Computed values

Formula & Symmetry & Theory & Remark & Result \\
\hline
In (101) [I4/mmm]/NiSi (111) [Pnma] junction, fit 2 & - & r²SCAN+rVV10 & - & interfacial work of separation 2.29 J/m²; minimum distance across the interface d$_{min}$ 2.60 Å; CPD -0.516 eV \\
Im-3m K(110) on C2/c Cu6Sn5(001) & - & r²SCAN+rVV10 & - & interfacial work of separation 1.07 J/m²; minimum distance across the interface d$_{min}$ 3.12 Å; CPD -2.14 eV \\
Al (111) on top of AlF$_{3}$ (10−10) & - & r²SCAN+rVV10 & - & equilibrium interface separation d$_{eq}$ 2.78 Å \\
orthorhombic ZrTi$_{2}$O & No. 65 & DFT (r2SCAN) & - & volumetric mass density 5.69 g/cc; energy relative to competing phases -33 meV per atom; E$_{coh}$ per atom 6.03 eV/atom; density of states at the Fermi energy 0.57 per eV per atom \\
CoPt (100) [P4/mmm]/HgCdTe$_{2}$ (100) [P-4m2] [zincblende (110)] junction & - & r²SCAN+rVV10 & - & minimum distance across the interface d$_{min}$ 2.64 Å; interface dipole 0.428 eV \\
Si$_{3}$Ge (112) [P-4m2] [diamond structure (110)]/MoS$_{2}$ (0001) [P6$_{3}$/mmc] junction & - & r²SCAN+rVV10 & - & interfacial work of separation 0.262 J/m²; minimum distance across the interface d$_{min}$ 2.47 Å; interface dipole -0.228 eV \\
Ibam Ba2ZnSb2(110) on P-3m1 SnSe2(0001) & - & r²SCAN+rVV10 with HSE06 band edges & - & E$_{v}$(Ba$_{2}$ZnSb$_{2}$) - E$_{v}$(SnSe$_{2}$) 1.17 eV; E$_{c}$(Ba$_{2}$ZnSb$_{2}$) - E$_{c}$(SnSe$_{2}$) 0.514 eV \\
YCu6Ge2 & P4/mmm & DFT (r2SCAN) & - & formation energy per atom -0.2 eV/atom \\
P4/mbm Hf3Si2(110) on I-42d AgAlSe2(101) & - & r²SCAN+rVV10 & this method failed a lab check: work of separation & interfacial work of separation 2.48 J/m² \\
HfS$_{2}$ (0001) [P-3m1] deposited on ZrO$_{2}$ (111) [Fm-3m], fit 2 & - & r²SCAN+rVV10 with HSE06 band edges & - & E$_{v}$(HfS$_{2}$) - E$_{v}$(ZrO$_{2}$) 1.11 eV; E$_{c}$(HfS$_{2}$) - E$_{c}$(ZrO$_{2}$) -2.04 eV \\
Cr (110) on top of CaF$_{2}$ (110) & - & r²SCAN+rVV10 & - & equilibrium interface separation d$_{eq}$ 1.86 Å \\
MoS$_{2}$ (0001) [R3m]/MoSe$_{2}$ (0001) [P6$_{3}$/mmc] junction & - & r²SCAN+rVV10 & - & interfacial work of separation 0.377 J/m²; minimum distance across the interface d$_{min}$ 3.66 Å; interface dipole 0.137 eV \\